First-principles data

When an O atom (in OH; bonded to H, and to 2 Hf of the surface) of reacted acetic acid (split into C2H3O (on Hf and O) and OH (on Hf)) on bare monoclinic HfO2(001) (coverage 0.95 per nm²) is calculated with r2SCAN ΔSCF on r2SCAN+rVV10 geometries (remark: not checked against measurements; the surface is metastable, as it has a lower form; other products may be lower), the binding-energy shift ΔEb of the O 1s photoemission peak, taking O attached to both H and C in gas-phase AcOH as zero is -3.00 eV, the initial-state part of the O 1s shift (relative to O bonded to H and C in gaseous AcOH) is -0.86 eV and the final-state (screening) part of the O 1s shift (relative to O bonded to H and C in gaseous AcOH) is -2.14 eV.